{"formula": "amorphous Al2O3 with 7.2 F per nm²", "case": "Al atom (in C2H6Al; bonded to 2 C, and to 2 F of the surface) of reacted AlMe3 (split into C2H6Al (on F) and CH3 (on Al)), coverage 0.90 per nm²", "xc": "HSE06 ΔSCF on r²SCAN+rVV10 geometries", "remark": "its lab check passed, but had no case like this; one small patch, and a learned potential made the glass; the surface is metastable, as it has a lower form; its calibration, in a metal, may not carry over; other products may be lower", "Al 2p3/2 binding energy (referenced to the vacuum level of the adsorbate-free surface, calibrated to one measured line) [eV]": 80.87}